Simulation summary

crystal & space group & case & method & result \\
\hline
Pt$_{4}$AgPdSi$_{2}$ & Cm & - & OFR2 & mean density of states in a window of roughly ±0.2 eV centred on E$_{F}$ 0.360 states/eV per atom \\
CaZn & Cmcm & - & DFT (r2SCAN) & mean density of states in a window of roughly ±0.2 eV centred on E$_{F}$ 0.748 states/eV per atom \\
MgNb$_{3}$Ir$_{2}$NiIn$_{2}$ & Amm2 & - & r2SCAN+rVV10 & mean density of states in a window of roughly ±0.2 eV centred on E$_{F}$ 0.466 states/eV per atom \\
Ba4Pd2Au & R-3m & on the lattice of Ca4Pd2Au & vdW-DF-C09 & mean density of states in a window of roughly ±0.2 eV centred on E$_{F}$ 0.347 states/eV per atom \\
Sc$_{2}$Rh$_{4}$Ag$_{2}$B & I4/mmm & on the lattice of Sc2Rh4Cu2B & hybrid DFT (HSE06) & mean density of states in a window of roughly ±0.2 eV centred on E$_{F}$ 0.187 states/eV per atom \\
Hf$_{4}$BC$_{3}$ & Pm-3m & - & DFT (r2SCAN) & mean density of states in a window of roughly ±0.2 eV centred on E$_{F}$ 0.253 states/eV per atom; G$_{H}$ 163.3 GPa; E$_{VRH}$ 396.6 GPa; second-order elastic constant C$_{11}$ 475.6 GPa; second-order elastic constant C$_{12}$ 109.0 GPa; second-order elastic constant C$_{44}$ 151.2 GPa \\
Ti2AlN & P63/mmc & +1.5% biaxial strain in the (11-20) plane, other dimensions held & BLYP & mean density of states in a window of roughly ±0.2 eV centred on E$_{F}$ 0.490 states/eV per atom \\
Si3Se4 & C2/m & - & hybrid DFT (HSE06) & mean density of states in a window of roughly ±0.2 eV centred on E$_{F}$ 0.234 states/eV per atom \\
Co$_{2}$PtPd & P4/mmm & +1% uniaxial strain along [001] & DFT (r2SCAN) & mean density of states in a window of roughly ±0.2 eV centred on E$_{F}$ 0.773 states/eV per atom; spin polarization near E$_{F}$ -62.18 %; maximum site-projected spin moment 2.166 μ_B; orbital contribution to the magnetic moment of the most magnetic element 0.102 μ_B; σ (uniaxial, tension positive) 2.039 GPa \\
La$_{4}$SnPTe$_{2}$ & P2/m & - & DFT (r2SCAN) & mean density of states in a window of roughly ±0.2 eV centred on E$_{F}$ 0.325 states/eV per atom \\
CrVZrN$_{3}$ & P3m1 & +1.5% biaxial strain in the (0001) plane & DFT (PBEsol) & mean density of states in a window of roughly ±0.2 eV centred on E$_{F}$ 0.489 states/eV per atom; spin polarization near E$_{F}$ -4.50 %; maximum site-projected spin moment 2.262 μ_B; MAE per atom (> 0 for easy axis) 0.006 meV atom⁻¹; magnetocrystalline anisotropy energy density (positive for an easy axis) 0.095 MJ/m³; orbital contribution to the magnetic moment of the most magnetic element -0.024 μ_B \\
Ag$_{3}$Ru$_{4}$ & R-3m & - & vdW-DF2 & mean density of states in a window of roughly ±0.2 eV centred on E$_{F}$ 1.133 states/eV per atom \\
Cr$_{3}$Au & Pm-3n & - & DFT (r2SCAN) & mean density of states in a window of roughly ±0.2 eV centred on E$_{F}$ 1.088 states/eV per atom \\
TaNb$_{3}$As$_{2}$P$_{2}$ & C2 & +3% biaxial strain in the (001) plane & DFT (LDA) & mean density of states in a window of roughly ±0.2 eV centred on E$_{F}$ 0.189 states/eV per atom \\
L12 Pt$_{3}$Sn & - & +5.4% shear strain between [110] and [001] & r2SCAN+SOC & mean density of states in a window of roughly ±0.2 eV centred on E$_{F}$ 0.322 states/eV per atom; average band velocity magnitude at E$_{F}$ 2.664 10⁵ m/s; ΔE vs. the undeformed cell 10.90 meV atom⁻¹; shear stress 3.983 GPa \\
CaPdAgSi$_{2}$ & I-4m2 & - & WC & mean density of states in a window of roughly ±0.2 eV centred on E$_{F}$ 0.435 states/eV per atom \\
AlBiS$_{2}$ & P2/c & - & DFT (PBEsol) & mean density of states in a window of roughly ±0.2 eV centred on E$_{F}$ 0.124 states/eV per atom \\
Co$_{6}$BPb$_{2}$ & P-62m & - & MVS & mean density of states in a window of roughly ±0.2 eV centred on E$_{F}$ 1.262 states/eV per atom; spin polarization near E$_{F}$ -80.81 %; maximum site-projected spin moment 1.503 μ_B \\
Ta$_{2}$MnIn & P4/mmm & - & DFT (PBEsol) & mean density of states in a window of roughly ±0.2 eV centred on E$_{F}$ 0.681 states/eV per atom; G$_{H}$ 71.40 GPa; E$_{VRH}$ 188.4 GPa; second-order elastic constant C$_{11}$ 379.8 GPa; second-order elastic constant C$_{12}$ 85.20 GPa; second-order elastic constant C$_{13}$ 96.72 GPa \\
PdPtCu$_{2}$O$_{4}$ & P2/m & -1% uniaxial strain along [001] & r2SCAN+rVV10 & mean density of states in a window of roughly ±0.2 eV centred on E$_{F}$ 0.727 states/eV per atom \\
CaAg$_{6}$Ge$_{2}$ & P4/mmm & +2% biaxial strain in the (001) plane, other dimensions held & SOGGA & mean density of states in a window of roughly ±0.2 eV centred on E$_{F}$ 0.277 states/eV per atom; ΔE vs. the undeformed cell 7.689 meV atom⁻¹; avg. in-plane stress (+ = tension) 3.379 GPa \\
La$_{3}$B$_{2}$C$_{2}$N$_{2}$ & C2/m & -1% biaxial strain in the (100) plane & rMS-RPBEl & mean density of states in a window of roughly ±0.2 eV centred on E$_{F}$ 0.217 states/eV per atom \\
RhCo3Ag3Cu & P-4m2 & - & DFT (LDA) & mean density of states in a window of roughly ±0.2 eV centred on E$_{F}$ 1.123 states/eV per atom; spin polarization near E$_{F}$ -66.84 %; maximum site-projected spin moment 1.684 μ_B \\
Mn2Co4AlGe & P4/mmm & -1.5% uniaxial strain along [001] & MVS & mean density of states in a window of roughly ±0.2 eV centred on E$_{F}$ 0.662 states/eV per atom; spin polarization near E$_{F}$ -27.08 %; maximum site-projected spin moment 3.258 μ_B \\